Calculated properties

r2SCAN+rVV10 run on AbA-CaC-AbA polytype of 3-layer MoSe2, stacking listed bottom to top, anions in uppercase finished: lattice constant set equal to that of the freestanding monolayer = 3.302 Å, out-of-plane potential difference (top minus bottom, in vacuum) = 0.0 mV, out-of-plane polarization P_2D (positive upward) = 0.000 pC/m
PBEsol + Boltzmann transport with a constant mean free path run on Heusler AlZrNi2, relaxed using the r2SCAN functional (remark: not checked against measurements; the lattice has imaginary phonons at 295 K in one or more functionals) finished: relative resistivity change in a transverse magnetic field (orbital effect, averaged over three axes, B times mean free path of 100 T nm) = 1.4 %, relative resistivity change in a transverse magnetic field (orbital effect, averaged over three axes, B times mean free path of 1000 T nm) = 41 %, orbital contribution to the longitudinal magnetoresistance at Bλ = 100 T nm, averaged over x, y and z = 0.91 %, orbital contribution to the longitudinal magnetoresistance at Bλ = 1000 T nm, averaged over x, y and z = 14 %
PBEsol run on 6-atom copper nucleus on the clean monoclinic ZrO2(-111) surface, prior to any reaction with the substrate (remark: the same calculation in r2SCAN+rVV10 missed its lab check) finished: energy of the heaped or upright form less the flat-lying form = 0.48 eV
r2SCAN + Landauer transport run on Σ3 (112) symmetric tilt grain boundary about the [1-10] axis in CsCl-type NiAl, with Cl substituting for Al, solute coverage of 2.49 nm⁻² (remark: this method missed its lab check on pure metals' clean boundaries; may not be converged) finished: increase in resistance-area product over the clean boundary = 0.304 fΩ m², specific resistance (resistance × area) = 0.594 fΩ m², R̄ = 38.4 %, Landauer conductance per unit cross-sectional area = 0.6457 ×10¹⁵ S/m²
r2SCAN+rVV10 run on glassy GeS2, one H2 molecule, most stable site in a single supercell, center 3.38 Å from the nearest unperturbed host atom, shortest guest–host distance d(H–S) = 3.24 Å (remark: not checked against measurements; a learned potential made the glass) finished: solution energy (relative to the free gas, negative if bound) = -0.11 eV, ZPE term in the dissolution energy = 0.04 eV
LAK on r2SCAN geometries run on amorphous Ga2O3, Ga atom (neighbours O at 1.87, 1.88, 1.95 and 2.01 Å; H at 2.12 Å; nearest metal Ga at 2.63 Å; 1.9 Å from the defect) at an O vacancy holding one H (charge 0; as H on metal; the missing O was bonded to 3 Ga; nearest metals Ga at 1.7 Å, Ga at 1.9 Å, Ga at 2.1 Å, Ga at 2.8 Å and Ga at 3.1 Å) (remark: a learned potential made the glass; this form is never the stable one in HSE06) finished: s-projected atomic spin population (PAW sphere) = 0.059 electrons, α minus β p-electron population in the atom's PAW sphere = 0.044 electrons, d contribution to the atomic spin moment inside the PAW sphere = 0.013 electrons
r2SCAN molecular dynamics run on Cl-passivated 2×1 Si(100) surface with each dimer atom capped by a single Cl, one impact of a neutral 35 eV Ar atom, incident along the normal, on a line that passes 1.91 Å from Si 1.2 Å below the top and 0.14 Å from Si 2.5 Å below the top, slab at 0 K, depths below the host's highest atom, negative above it (remark: one trajectory, not a mean) finished: substrate kinetic energy Ek at 548.7 fs = 2.16 eV
optB88-vdW//rev-vdW-DF2 run on I2 adsorbed on Si-terminated TaSi2(10-12) (remark: the same calculation in rev-vdW-DF2 missed its lab check) finished: adsorption energy (negative values indicate binding) = -0.77 eV, formation energy ΔEf with respect to gaseous HI and H2 = -0.81 eV